Within PBEsol, Ru6NbTa (space group P4/mmm, no. 123) (ε_biax = -1.5% in the (100) plane) is found to have a density of states within about 0.2 eV of the Fermi level of 1.115 states/eV per atom, an energy relative to the unstrained cell of 8.768 meV/atom and a mean in-plane stress, positive in tension of -6.757 GPa.

Cu3Mn2 (space group C2/m, no. 12) was studied in PBEsol, where its density of states within about 0.2 eV of the Fermi level equals 0.744 states/eV per atom, its spin polarisation near the Fermi level equals -27.11 % and its largest spin moment on one atom equals 3.030 μB.